formula	system	theory	remark	result
amorphous In-Zn oxide (In:Zn = 1:1)	defect-free	LAK ΔSCF on r2SCAN geometries	such values missed their lab check; a learned potential made the glass	change in the mean binding-energy difference O 1s less In 3d (relative to crystalline In2O3, mean over 7 quenched samples) -0.07 eV; change in the mean binding-energy difference O 1s less In 3d (relative to crystalline In2O3, lowest of 7 quenched samples) -0.14 eV; change in the mean binding-energy difference O 1s less In 3d (relative to crystalline In2O3, highest of 7 quenched samples) 0.00 eV; scatter (1σ) of the change in the mean binding-energy difference O 1s less In 3d (over 7 quenched samples) 0.05 eV; change in the mean binding-energy difference O 1s less Zn 2p (relative to crystalline ZnO, mean over 7 quenched samples) -0.53 eV; change in the mean binding-energy difference O 1s less Zn 2p (relative to crystalline ZnO, lowest of 7 quenched samples) -0.59 eV
amorphous In-Ga-Zn-O (In:Ga:Zn = 1:4:1)	quenched, defect-free, sample ID 5	LAK ΔSCF on r2SCAN geometries	such values missed their lab check; a learned potential made the glass	change in the mean binding-energy difference O 1s less In 3d (relative to crystalline In2O3) 0.11 eV; change in the mean binding-energy difference O 1s less Ga 2p (relative to crystalline β-Ga2O3) -0.23 eV; change in the mean binding-energy difference O 1s less Zn 2p (relative to crystalline ZnO) -0.20 eV